Computed values

clean TiN(100) surface, reaction [C6H6N]* + MoOCl4 → Cl* + [C6H6N]MoOCl3 at a full inhibitor layer of aniline (bound by aniline → C6H6N* + ½ H2; 4.5 per nm²), 1.78 nm² surface unit cell, gas-phase pressure of 10 Pa | transition-state theory on r²SCAN+rVV10 (remark: not checked against measurements; each molecule is taken to wait as the bound ion; from a constrained structure, not a true saddle; other bonds change too; the top may be a constrained point on the way into the layer; with estimated vibrations) | log10 of the back-reaction rate constant in s⁻¹ at 400 °C 6.2 | log10 of the probability of reaction per gas-surface collision at 400 °C -2.4